Calculated properties

[PBE] Heusler Co2ZrSn (Fm-3m): theoretical E_gap = 0.00 eV